Simulation summary

With r2SCAN, we obtain for a neutral nitrogen-site vacancy (site 1 of 3) in In2GaN3 [P-4m2, no. 115] (cell size N_atoms = 48) a theoretical widest gap near the Fermi level of 0.924 eV and a theoretical gap between filled and empty levels of 0.000 eV.